We ran GW (G0W0 from PBE) on sinoite (Si₂N₂O) (+2% uniaxial strain along [100], other dimensions held) and found that its calculated energy gap is 6.75 eV.
When MoW₂Si₄Ge₂ (space group C2, #5) (-3.6% biaxial strain in the (001) plane) is calculated with LDA, the cell volume per atom is 13.1 A^3/atom.
We ran revPBE on rock-salt ZrN (space group Fm-3m, #225) and found that its bulk modulus K is 242 GPa. When it is measured, the bulk modulus is 248 GPa.
We ran r²SCAN on PbBiGaTe4 (space group I-4m2) and found that its ΔH_f is -0.13 eV atom⁻¹.